Computed values

r2SCAN meta-GGA run on LiNiBi2 (space group P-3m1), (10-13) surface, no spin finished: surface energy = 0.5 J/m2
r2SCAN meta-GGA run on tetragonal Ni4Fe (space group I4/m), (001)-oriented surface finished: surface energy = 2.5 J/m2
r2SCAN meta-GGA run on trigonal Ga3SiCN3 (space group P3m1), (10-10)-oriented surface (remark: may be polar) finished: surface energy = 2.1 J/m2
r2SCAN meta-GGA run on full-Heusler Co2ScGe, (331)-oriented surface finished: surface energy = 1.9 J/m2
r2SCAN meta-GGA run on monoclinic InIr (space group C2/m), (51-1)-oriented surface finished: surface energy = 1.4 J/m2
r2SCAN meta-GGA run on NiCu15 (space group P-6m2), (10-10) surface, no spin finished: surface energy = 1.7 J/m2
r2SCAN meta-GGA run on YHf3N (space group Pm-3m), (221) surface finished: surface energy = 1.5 J/m2
r2SCAN+D4 run on VS3 (space group P21/m), (10-2) surface (remark: may be polar) finished: surface energy = 0.3 J/m2
r2SCAN+rVV10 run on tetragonal GaInN2 (space group I-42d), (001)-oriented surface (remark: may be polar) finished: surface energy = 2.5 J/m2
r2SCAN meta-GGA run on Ca2PdAg (space group P4/mmm), (101) surface (remark: perhaps lowered by a distortion) finished: surface energy = 0.8 J/m2
r2SCAN meta-GGA run on orthorhombic HfCa2O4 (space group Pbca), (010)-oriented surface finished: surface energy = 1.2 J/m2
r2SCAN meta-GGA run on orthorhombic Ir3RuNb2 (space group Cmmm), (111)-oriented surface finished: surface energy = 3.0 J/m2
r2SCAN+rVV10 run on LaYbS3 (space group Cmcm), (130) surface finished: surface energy = 0.8 J/m2
r2SCAN+rVV10 run on orthorhombic Al2Co3B2 (space group Cmmm), (111)-oriented surface finished: surface energy = 2.0 J/m2
r2SCAN meta-GGA run on beta-MoSi2 (space group P6222), (0001) surface finished: surface energy = 2.1 J/m2
r2SCAN meta-GGA run on orthorhombic NiScP (space group Pnma), (112)-oriented surface, without spin polarization finished: surface energy = 1.7 J/m2
r2SCAN+rVV10 run on CO2 (space group Pa-3), (111) surface finished: surface energy = 0.1 J/m2
r2SCAN meta-GGA run on triclinic TcNb3In4Bi8O28 (space group P1), (011)-oriented surface (remark: may be polar) finished: surface energy = 0.7 J/m2
r2SCAN+U run on trirutile VTa2O6, (110)-oriented surface finished: surface energy = 1.2 J/m2
r2SCAN meta-GGA run on antiperovskite RhFe3N (space group Pm-3m), (110)-oriented surface finished: surface energy = 2.1 J/m2
r2SCAN+rVV10 run on monoclinic Ga2GeI8 (space group C2/m), (311)-oriented surface finished: surface energy = 0.1 J/m2
r2SCAN+rVV10 run on monoclinic RbSb (space group P21/c), (001)-oriented surface finished: surface energy = 0.2 J/m2
r2SCAN meta-GGA run on FeB-type HfSi (space group Pnma), (001) surface finished: surface energy = 2.0 J/m2
r2SCAN meta-GGA run on monoclinic Co3Ge4 (space group C2/m), (001)-oriented surface finished: surface energy = 1.3 J/m2
r2SCAN meta-GGA run on monoclinic SbB3O6 (space group C2), (20-1)-oriented surface (remark: may be polar) finished: surface energy = 0.8 J/m2
r2SCAN meta-GGA run on orthorhombic Ti2ZrS (space group Cmcm), (021)-oriented surface finished: surface energy = 1.8 J/m2
r2SCAN meta-GGA run on orthorhombic Sn7Hf8O32N (space group Fmmm), (111)-oriented surface (remark: perhaps lowered by a distortion) finished: surface energy = 0.6 J/m2
r2SCAN meta-GGA run on tetragonal Pt3Pd2 (space group I4/mmm), (103)-oriented surface finished: surface energy = 1.8 J/m2
r2SCAN meta-GGA run on CrB-type TaB, (001)-oriented surface finished: surface energy = 3.6 J/m2
r2SCAN meta-GGA run on C15 Fe2Sc, (100)-oriented surface finished: surface energy = 2.0 J/m2
r2SCAN meta-GGA run on tetragonal MoLa2O6 (space group I-42m), (116)-oriented surface (remark: perhaps lowered by a distortion) finished: surface energy = 0.7 J/m2
r2SCAN meta-GGA run on orthorhombic Hf4C3O (space group Cmmm), (010)-oriented surface finished: surface energy = 1.8 J/m2